{"compound": "Ti7Mn2Cu3O2", "space_group": "Imma", "method": "r2SCAN", "modulus of elasticity in shear [GPa]": 92, "tensile modulus [GPa]": 230}
{"compound": "ordered W0.5Mo0.5N2", "space_group": "P-6m2, hexagonal", "method": "r2SCAN", "modulus of elasticity in shear [GPa]": 229, "tensile modulus [GPa]": 567}
{"compound": "MgV3O8", "space_group": "P2_1/c, monoclinic", "method": "r2SCAN+U", "modulus of elasticity in shear [GPa]": 46, "tensile modulus [GPa]": 120}
{"compound": "Cu12Si12O37", "space_group": "P1, triclinic", "method": "r2SCAN+U", "modulus of elasticity in shear [GPa]": 36, "tensile modulus [GPa]": 95}
{"compound": "ZnBe3Mo4N8", "space_group": "Pm, monoclinic", "method": "r2SCAN", "modulus of elasticity in shear [GPa]": 149, "tensile modulus [GPa]": 380}
{"compound": "Cs2PtI4Cl2", "space_group": "C2/m, monoclinic", "method": "r2SCAN", "modulus of elasticity in shear [GPa]": 5, "tensile modulus [GPa]": 12}
{"compound": "Cr3CAs", "space_group": "Cmcm, orthorhombic", "method": "PBEsol", "modulus of elasticity in shear [GPa]": 113, "tensile modulus [GPa]": 290}
{"compound": "YCr2ZrO6", "space_group": "P2_1, monoclinic", "method": "r2SCAN", "modulus of elasticity in shear [GPa]": 97, "tensile modulus [GPa]": 251}